Calculated properties

[PBE0-D3(BJ)] gas-phase reaction MgCp2(C2H4) → MgCp2 + C2H4 (remark: a ligand is only loosely held): d_reactant(Mg-C), leaving ligand = 4.429 Å, total Mayer-Wiberg bond order to the leaving ligand = 0.00, QTAIM charge of the leaving ligand in the reactant = 0.00 e, non-ZPE-corrected dissociation energy to fragments in their unrelaxed geometries = 11 kJ mol⁻¹
[PBE0-D3(BJ)] gas-phase reaction Mg(acac)2(CO) → Mg(acac)2 + CO, acac: acetylacetonato (remark: a ligand is only loosely held): d_reactant(Mg-C), leaving ligand = 2.943 Å, total Mayer-Wiberg bond order to the leaving ligand = 0.04, QTAIM charge of the leaving ligand in the reactant = 0.00 e, non-ZPE-corrected dissociation energy to fragments in their unrelaxed geometries = 17 kJ mol⁻¹
[PBE0-D3(BJ)] gas-phase reaction Mg(iBu)Cl → MgCl + iBu: d_reactant(Mg-C), leaving ligand = 2.088 Å, total Mayer-Wiberg bond order to the leaving ligand = 0.56, relaxed stretching force constant of the bond being broken = 155 N/m, QTAIM charge of the leaving ligand in the reactant = -0.72 e, non-ZPE-corrected dissociation energy to fragments in their unrelaxed geometries = 277 kJ mol⁻¹
[PBE0-D3(BJ)] gas-phase reaction Mg(nPr)2 → Mg(nPr) + nPr: d_reactant(Mg-C), leaving ligand = 2.107 Å, total Mayer-Wiberg bond order to the leaving ligand = 0.48, relaxed stretching force constant of the bond being broken = 148 N/m, QTAIM charge of the leaving ligand in the reactant = -0.77 e, non-ZPE-corrected dissociation energy to fragments in their unrelaxed geometries = 271 kJ mol⁻¹